Computed values

formula  symmetry  method  bulk modulus B0 [GPa]
Cr2HgS4  Fd-3m  r2SCAN  89
Nb4GaC3  P63/mmc  r2SCAN  231
ScCs3Se3  C2/m  r2SCAN  16
SrPtIn6  P4/mmm  r2SCAN+rVV10  62